| crystal | symmetry | method | result | measured |
|---|---|---|---|---|
| Cu2GeMgTe4 | I-4 | r2SCAN | calculated density 5.35 g/cm³; energy above the lowest-energy combination of other phases 39 meV atom⁻¹; cohesive energy per atom 3.13 eV atom⁻¹ | - |
| AgInRe2Ta2Ti2 | Pmma | r2SCAN | calculated density 12.71 g/cm³; energy above the lowest-energy combination of other phases 75 meV atom⁻¹; cohesive energy per atom 5.99 eV atom⁻¹; total DOS at the Fermi energy 0.56 per eV per atom | - |
| HNaO | P21/c | r2SCAN+rVV10 | calculated density 2.32 g/cm³; energy above the lowest-energy combination of other phases -119 meV atom⁻¹; cohesive energy per atom 3.58 eV atom⁻¹ | HNaO (Cmcm): density = 2.03 g/cm³, cohesive energy = 999.75 kJ/mol (enthalpy of atomisation at 298 K) |
| N18O6Rb2Zr21 | P-62m | r2SCAN | calculated density 6.58 g/cm³; energy above the lowest-energy combination of other phases 26 meV atom⁻¹; cohesive energy per atom 6.96 eV atom⁻¹; total DOS at the Fermi energy 0.14 per eV per atom | - |
| Sc2Se2Te | Immm | r2SCAN+rVV10 | calculated density 4.70 g/cm³; energy above the lowest-energy combination of other phases 33 meV atom⁻¹; cohesive energy per atom 5.03 eV atom⁻¹ | - |
| C3Te6Zr7 | P-31m | OFR2 | calculated density 6.98 g/cm³; total DOS at the Fermi energy 0.32 per eV per atom | - |
| N40PdTi39 | Cm | r2SCAN | calculated density 5.51 g/cm³; cohesive energy per atom 6.60 eV atom⁻¹; total DOS at the Fermi energy 0.40 per eV per atom | - |
| B6Pm | Pm-3m | r2SCAN | calculated density 4.99 g/cm³; energy above the lowest-energy combination of other phases -72 meV atom⁻¹; total DOS at the Fermi energy 0.10 per eV per atom | - |
| TiNbMoN3 | R3 | r2SCAN | calculated density 7.61 g/cm³; energy above the lowest-energy combination of other phases -6 meV atom⁻¹; cohesive energy per atom 6.47 eV atom⁻¹; total DOS at the Fermi energy 0.04 per eV per atom | - |
| BBeIr2Sr | I4mm | r2SCAN | calculated density 9.49 g/cm³; energy above the lowest-energy combination of other phases 10 meV atom⁻¹; cohesive energy per atom 5.82 eV atom⁻¹; total DOS at the Fermi energy 0.21 per eV per atom | - |
| BiNa2NbO6 | R3 | r2SCAN | calculated density 5.42 g/cm³; energy above the lowest-energy combination of other phases 45 meV atom⁻¹; cohesive energy per atom 4.76 eV atom⁻¹ | - |
| La6N8W | Fm-3m | r2SCAN | calculated density 7.01 g/cm³; energy above the lowest-energy combination of other phases 170 meV atom⁻¹; cohesive energy per atom 5.98 eV atom⁻¹ | - |